| Formula | Symmetry | System | Functional | Result |
|---|---|---|---|---|
| monoclinic Ni2CuAl3 | P21/m | neutral vacant Cu site, simulation box of 24 atoms | DFT (r2SCAN) | density of states within about 0.4 eV of the Fermi level 0.307 states/eV per atom |
| hexagonal IrGa2 | P-62m | In on the Ga site (12-fold site), on 1 of 18 sublattice sites | optB86b-vdW | density of states within about 0.4 eV of the Fermi level 0.329 states/eV per atom |
| PdF2 | Pa-3 | Sb substituting for Pd, 1 in 8 | DFT (r2SCAN) | density of states within about 0.4 eV of the Fermi level 0.477 states/eV per atom |
| NbO | Pm-3m | Cl substituting for O, 1 in 12 | hybrid DFT (HSE06) | density of states within about 0.4 eV of the Fermi level 0.330 states/eV per atom |
| orthorhombic Ti3GeN | Cmcm | neutral interstitial C, simulation box of 30 atoms | DFT (PBEsol) | density of states within about 0.4 eV of the Fermi level 0.534 states/eV per atom |
| trigonal ZrTiN2 | P-3m1 | - | vdW-DF3-opt1 | density of states within about 0.4 eV of the Fermi level 0.378 states/eV per atom |
| monoclinic TaWMo2Se8 | Cm | - | HISS | density of states within about 0.4 eV of the Fermi level 0.211 states/eV per atom |
| orthorhombic Ag2Cu7Al3 | Imm2 | neutral vacant Cu site (site 2 of 4), simulation box of 36 atoms | r2SCAN+D4 | density of states within about 0.4 eV of the Fermi level 0.259 states/eV per atom |
| trigonal Ir2HgO6 | P-31m | neutral vacant Ir site, simulation box of 27 atoms | BLYP | density of states within about 0.4 eV of the Fermi level 0.656 states/eV per atom; net spin moment of the cell 0.000 μB; largest spin moment on one atom 0.002 μB |
| cubic CuMn5S8 | F-43m | neutral vacant S site (next to 1 Cu and 3 Mn), simulation box of 28 atoms | DFT (PBEsol) | density of states within about 0.4 eV of the Fermi level 0.595 states/eV per atom; spin polarisation near the Fermi level -29.48 %; net spin moment of the cell 12.7 μB; largest spin moment on one atom 3.111 μB |
| Sr3In2Sn2 | Immm | Al substituting for Sn, 1 in 10 | DFT (r2SCAN) | density of states within about 0.4 eV of the Fermi level 0.317 states/eV per atom |
| Ni12AgSn3 | P4/mmm | Co substituting for Ni (site 1 of 5), 8.33% Co | rev-vdW-DF2 | density of states within about 0.4 eV of the Fermi level 1.058 states/eV per atom; spin polarisation near the Fermi level -27.24 %; net spin moment of the cell 3.236 μB; largest spin moment on one atom 1.718 μB |